{"compound": "Si", "system": "vacancy complexed with interstitial Li, charge +1, spin 1, about C3v symmetry, nucleus: Si with 4 Si at 2.36 Å, 5.82 Å from the atom with the most spin, mean of 3 alike", "method": "HSE", "remark": "the isotropic part lacks core polarization", "smallest-magnitude principal value of the ²⁹Si hyperfine tensor [MHz]": -3.41, "median-magnitude eigenvalue of A(²⁹Si) [MHz]": -3.68, "²⁹Si principal hyperfine coupling constant of largest magnitude [MHz]": -6.48}